Crystal, Space group, System, Functional, Surface energy σ [J m⁻²]
hafnium tritelluride, P2_1/m, (10-3) surface, r2SCAN+rVV10, 0.30
Cr2GeC MAX phase, P63/mmc, (20-23) surface, r²SCAN, 1.71